4H-SiC in P63mc, Mg on Si's site next to N on C's site, 4H polytype, charge 0, spin 1/2, on the hexagonal site of C and the quasi-cubic site of Si, about C1 symmetry, nucleus: Si with 4 C at 1.85 to 1.89 Å, 1.85 Å from the atom with the most spin / DD-PBE0 on HSE06 geometries / net spin within the atom's Voronoi cell 0.002 electrons
ferroelectric orthorhombic hafnium oxide, Ta-Y pair (Ta_Hf–Y_Hf), charge -1, spin 1/2, about C1 symmetry, nucleus: Hf with 7 O at 2.04 to 2.23 Å, 3.45 Å from the atom with the most spin / DD-PBE0 on HSE06 geometries (remark: the electron may be partly the host's own) / net spin within the atom's Voronoi cell 0.006 electrons
diamond cubic silicon, Ge-Te pair (Ge_Si–Te_Si), charge +1, spin 1/2, about C3v symmetry, nucleus: Si with 3 Si at 2.33 to 2.34 Å and 1 Te at 2.64 Å, 4.39 Å from the atom with the most spin, mean of 3 alike / r²SCAN on HSE06 geometries (remark: probably depends on the cell's size; sensitive to the k-mesh) / net spin within the atom's Voronoi cell 0.085 electrons